Calculated properties

When Zn2CdS3 in P3m1 is calculated with DFT-LDA, the calculated bandgap is 1.20 eV.

When Fe2Mn in P-3m1 (+0.75% isotropic strain within the (0001) plane) is calculated with DFT-LDA, the calculated bandgap is 0.00 eV.